ordered Al0.5Ga0.5P0.5As0.5 (I2_12_12_1) / DFT (LDA) / formation energy referenced to the P-4m2 phases of Al2PAs and Ga2PAs: 3.316 meV per atom